DFT results

We ran HSE06 hybrid DFT on Ru4PtAl5 in P4/mmm (on the lattice of Co4PtAl5) and found that its computed bandgap energy is 0.00 eV.
We ran r2SCAN meta-GGA on Ba3SrMg4 in Im-3m, No. 229 and found that its computed bandgap energy is 0.00 eV.